compound & system & theory & remark & result \\
\hline
unsupported (100) nanosheet comprising 6 cationic layers of antipolar Pbca-ZrO2 & 1 adsorbed H2O per face per 27 Å² surface unit cell, indices based on a 10.1 × 5.3 × 5.1 Å unit cell & PBEsol on r2SCAN+rVV10 geometries & not checked against measurements; sensitive to the arrangement of H & magnitude of the vacuum-level offset between the two faces 0.00 eV \\
unsupported (112) thin film of I41/amd anatase TiO2 with a thickness of 6 metal-atom layers & 3 H2O adsorbed on each surface per 29 Å² cell & HSE06 on r2SCAN+rVV10 geometries & not checked against measurements; some molecules are loosely bound and turn easily; sensitive to the arrangement of H & magnitude of the vacuum-level offset between the two faces 0.02 eV; ionization potential change ΔI compared with the bare slab (bulk valence band top to vacuum level, both faces averaged) -1.12 eV \\
free-standing (011) slab of monoclinic (P21/c) HfO2 with 8 cation layers & NH-for-O exchange at a coverage of 3 per 37 Å² on each surface & r2SCAN on r2SCAN+rVV10 geometries & not checked against measurements; sensitive to the arrangement of H & magnitude of the vacuum-level offset between the two faces 0.01 eV \\
a free-standing (010) film of 6 cation layers cut from monoclinic (P21/c) Hf0.5Zr0.5O2 & Hf and Zr in alternate planes, with 2 H2O taken up on each face per 27 Å² cell & HSE06 on r2SCAN+rVV10 geometries & not checked against measurements; sensitive to the arrangement of H & magnitude of the vacuum-level offset between the two faces 0.01 eV; ionization potential change ΔI compared with the bare slab (bulk valence band top to vacuum level, both faces averaged) -2.17 eV \\